compound  space group  case  functional  remark  result
reaction cyclo[CH₂CH₂CH₂CH₂CH₂]* → cyclo[CH₂CH₂CH₂CH₂CH]* + H* on Si-terminated NbSi₂(101̄2)  -  -  harmonic transition-state theory on RPBE//rev-vdW-DF2  -  log10 of the reverse rate constant in s⁻¹ at 300 °C, per site at unit coverages -0.5; base-10 logarithm of the reactive sticking coefficient at 300 °C -18.8
wz-Al₀.₇₅Sc₀.₂₅N with a cation-site Y concentration of 16.7%  -  (0001) film at -3% biaxial strain, one quasi-random Al28Sc12Y8N48 cell, uniform polarization reversal through the layered hexagonal structure  HSE06 on r2SCAN+rVV10 geometries  -  calculated bandgap (at the transition state) 2.45 eV
face-centered cubic iridium  -  substitutional Pt dopant  GGA-PBEsol  this method missed its lab check  elastic dipole P, with P_ij = P δ_ij (positive for expansion of the host) 2.3 eV
polar orthorhombic (Pca21) ZrO2 with Ni on 3.12% of the cation sites and compensating vacancies on 1.56% of the O sites  -  stress-free, one quasi-random Zr31NiO63 cell, uniform polarization reversal through the tetragonal structure  GGA-PBEsol  the same calculation in r2SCAN+rVV10 missed its lab check; probably an upper bound; real films switch at far lower fields  intrinsic coercive field for forward switching, from the steepest slope of the energy path 10.7 MV/cm; backward-switching intrinsic E_c, from the steepest gradient of the energy–polarization path 8.6 MV/cm
Σ3 (0001) twin boundary in corundum Al2O3  -  -  HSE  not checked against measurements  grain boundary formation energy 0.721 J m⁻²
gaseous SeHI⁺  -  doublet, cation of: hydridoiodoselenium  ωB97X-D3(BJ)  -  Se Hirshfeld charge 0.43 e; H Hirshfeld charge 0.12 e; I Hirshfeld charge 0.45 e; Hirshfeld N_α − N_β for the Se atom 0.57; Hirshfeld N_α − N_β for the H atom 0.01; Hirshfeld N_α − N_β for the I atom 0.42
gas-phase reaction ZnCl(SMe) → ZnCl + SMe  -  -  ωB97M-V//PBE0-D3(BJ)  not checked against measurements  bond dissociation enthalpy at 298 K 317.5 kJ mol⁻¹; free energy change ΔG for the reaction at 298 K, 1 bar 274 kJ mol⁻¹; free energy change ΔG for the reaction at 500 K, 1 bar 243 kJ mol⁻¹; free energy change ΔG for the reaction at 700 K, 1 bar 213 kJ mol⁻¹
amorphous phase of In-Ga-Zn-O with 4:1:1 cation stoichiometry  -  In atom (bonded to 6 O at 2.11 to 2.29 Å), defect-free, quenched sample 2  r2SCAN with semicore states  such values missed their lab check, which had only other elements; a learned potential made the glass  ¹¹⁵In quadrupole coupling C_Q (eQV_zz/h) -126 MHz
amorphous HfO₂ with 6.7 OH per 100 Å² of surface  -  reaction SiMe3(OMe) → SiMe3* + OMe* (with further changes of bonds; SiMe3(OMe) = methoxytrimethylsilane), 1.19 nm² cell, gas at 10 Pa  transition-state theory on ωB97M-V//r2SCAN+rVV10  r2SCAN+rVV10 missed its lab check on sticking probabilities; a lower path may exist; one patch of a glass that a learned potential made; other bonds change too; the product can fall back, so it assumes a further step that takes 1 s; with estimated vibrations  log10 of the site-normalised net rate (s⁻¹) at 150 °C, parallel reactions not considered -5.3; log10 of the site-normalised net rate (s⁻¹) at 250 °C, parallel reactions not considered -4.1; log10 of the site-normalised net rate (s⁻¹) at 350 °C, parallel reactions not considered -4.8; log10 of the site-normalised net rate (s⁻¹) at 450 °C, parallel reactions not considered -6.4
EI fragmentation PdH + e⁻ → H⁺ + Pd + 2e⁻ in the gas phase  -  -  PBE0-D3(BJ)//ωB97X-D3(BJ)  not checked against measurements  thermochemical reaction threshold ΔE(0 K) 15.94 eV
the aqueous cleavage of the Si-N bond of Si(NHSiH3)(OSiH3)(OH)-NHSiH3 (a cluster model of silicon oxynitride) by HF  -  3 further explicit waters, etchant at 1 mol/L, associative path  ωB97M-V/SMD//B3LYP-D4  this method missed its lab check  ΔG_RC relative to isolated reactants (T = 25 °C) 38.8 kJ mol⁻¹; G(TS1) − G(separated reactants) for Si–F formation at 25 °C 51.8 kJ mol⁻¹; G_rel of the 1st intermediate (adduct, T = 25 °C, referenced to separated reactants) -7.5 kJ mol⁻¹; Gibbs energy ΔG of the 2nd intermediate (addition complex) relative to the infinitely separated reactants at 25 °C -7.8 kJ mol⁻¹; ΔG_TS2 relative to the free reactants (Si-N breaking, T = 25 °C) 0.9 kJ mol⁻¹; relative Gibbs energy of the post-reaction complex (25 °C, separated reactants as zero) -15.2 kJ mol⁻¹
wurtzite GaN alloyed with Be and Hf at 12.5% and 12.5% of the cation sites, respectively  -  stress-free, one quasi-random Ga36Be6Hf6N48 cell  DFT-LDA  not checked against measurements  clamped static relative permittivity perpendicular to the c axis 10.74; clamped static relative permittivity along the c axis 14.09
gaseous BCl2(NSi2H6)  -  name: dichloro(disilylamino)borane  r2SCAN-D4//ωB97X-D3(BJ)  not checked against measurements; the ion is at best metastable  adiabatic electron affinity E_ea 0.25 eV; anion VDE 1.93 eV
Nb_Hf at the 180° domain wall on (010) in polar orthorhombic HfO₂ (space group Pca2_1)  -  with the tetragonal pattern kept and the polar layers in register, charge +1, defect at (0, 0, 0) of the non-polar parent's cell, one defect per 53 Å² of wall, wall moving with oxygen staying in its cation tetrahedron  HSE06 on r2SCAN+rVV10 geometries  not checked against measurements  total barrier to moving the same area of domain wall with no defect present 0.254 eV
vacant O site in amorphous InGaZnO₄ (3 K/ps quench)  -  mean over sites  HSE  a learned potential made the glass; not checked against measurements; the RPA puts such levels lower in energy; leaves out sites that trap nothing, so probably too deep for the whole film; some of its traps are shallow in r2SCAN, and may ionise in a larger cell  charge-state transition level (2+/0) under the CBM -0.09 eV; thermodynamic transition level ε(+2/0) measured downwards from the CBM, after any downhill hop in each charge state -0.22 eV; E_C − ε(+2/0), both charge states at one site 0.15 eV
monoclinic ZrO2  P21/c  F on O's site next to N on O's site, in its lowest form at each charge  HSEsol  the pair may not be bound; not checked against measurements  V_rel (q = +3, E_F = VBM) 1.7 Å³; relaxation volume in charge state +3 with the Fermi level at the conduction band minimum 5.0 Å³